{"formula": "AgAuZn2", "sg": "Fm-3m", "xc": "RPBE + Boltzmann transport", "remark": "the same calculation in r2SCAN missed its lab check", "electron mean free path λ at 295 K, from the ρλ product and the phonon-limited resistivity [nm]": 10.4, "electronic mean free path at 295 K, weighted by contribution to the current [nm]": 11.0}
{"formula": "α-cristobalite SiO2(101) with 4.9 single silanols per nm²", "case": "reaction O-SiMe3* + BCl3 → O-BCl2* + SiMe3Cl (inhibitor's displacement; following O-H* + SiMe3(NMe2) → O-SiMe3* + HNMe2; the grafted Si is bonded to one O of the surface), 1.63 nm² cell", "xc": "transition-state theory on rev-vdW-DF2//r2SCAN+rVV10", "remark": "not checked against measurements", "log10(rate/s⁻¹) per free site from the gas at 1 Torr, 100 °C": -18.8, "log10(rate/s⁻¹) per free site from the gas at 1 Torr, 200 °C": -15.0, "log10(rate/s⁻¹) per free site from the gas at 1 Torr, 300 °C": -12.5, "log10(rate/s⁻¹) per free site from the gas at 1 Torr, 400 °C": -10.7, "log10 of the rate constant in s⁻¹ from the adsorbed state at 100 °C": -13.4, "log10 of the rate constant in s⁻¹ from the adsorbed state at 200 °C": -8.2}
{"formula": "a-InGaZnO4 obtained at a quenching rate of 3 K ps⁻¹", "case": "In atom (neighbours O at 2.14, 2.14, 2.17, 2.20 and 2.23 Å; nearest metal Zn at 3.13 Å; 2.63 Å from the defect) at interstitial H (charge +1; as a hydroxyl; nearest metals Ga at 2.3 Å, Ga at 2.4 Å, In at 2.6 Å, Ga at 3.0 Å and Ga at 3.0 Å)", "xc": "r2SCAN", "remark": "such values missed their lab check, which had only other elements; a learned potential made the glass", "¹¹⁵In C_Q [MHz]": 204, "quadrupolar asymmetry parameter η_Q": 0.43}
{"formula": "aqueous oxidation of the Si-As bond of SiH2(OH)-AsH2 (a cluster model of arsenic-doped silicon) by H2O2", "case": "microsolvated by 3 additional H2O, etchant at 1 M, multistep oxidative route, not the lowest identified", "xc": "PBE0-D3(BJ)/SMD//B3LYP-D4", "remark": "this method missed its lab check", "effective activation Gibbs energy at 25 °C (maximum rise above the lowest preceding minimum, reactants included) [kJ mol⁻¹]": 98.9}
{"formula": "aqueous deprotonation step [SbF(OH)5]⁻ → [SbOF(OH)4]²⁻ + H⁺", "xc": "LC-ωPBE-D3(BJ)/SMD//B3LYP-D4 with no outer waters and a literature proton hydration energy", "remark": "the same calculation in ωB97M-V/SMD missed its lab check; the method's mean absolute error on like measurements is 4.1 log units", "acid dissociation constant (pKa) at 25 °C": 22.9}
{"formula": "amorphous oxide with a metal composition of In:Ga:Zn = 2:1:2", "case": "O atom (bonded to 1 In and 3 Zn; 2.78 Å from the defect) at interstitial H (charge -1; as a hydroxyl; nearest metals In at 2.6 Å, In at 2.6 Å, Zn at 2.7 Å, Zn at 2.8 Å and Zn at 3.0 Å)", "xc": "LAK on r2SCAN geometries", "remark": "such values missed their lab check; a learned potential made the glass; it may ionize in a larger cell; metals trap two of the electrons, and in HSE06 such forms are almost never as stable as charge +1; includes a lasting rearrangement of the glass", "C_Q(¹⁷O) [MHz]": 1.56}
{"formula": "wurtzite gallium mononitride", "case": "arsenic incorporated on the nitrogen sublattice, charge +1, spin 1/2, about C1 symmetry, nucleus: Ga with 3 N at 1.91 to 1.93 Å and 1 As at 2.31 Å, 2.31 Å from the atom with the most spin", "xc": "DD-PBE0 on HSE06 geometries", "remark": "the isotropic part lacks core polarization", "A_iso(⁶⁹Ga) [MHz]": -60.4, "dipolar hyperfine coupling T(⁶⁹Ga) (A∥ = A_iso + 2T) [MHz]": 14.1}
{"formula": "a free-standing (0001) film of 6 cation layers cut from α (corundum, R-3c) Al2O3", "case": "indexed on a 4.8 × 4.8 × 13.0 Å cell, bare", "xc": "one-shot HSE06 on r2SCAN+rVV10 orbitals and geometries", "remark": "not checked against measurements; the k-mesh can miss a band edge", "IP (average of both sides) [eV]": 7.48, "electron affinity averaged over both surfaces [eV]": 1.21, "theoretical bandgap energy (counting any surface states) [eV]": 6.27}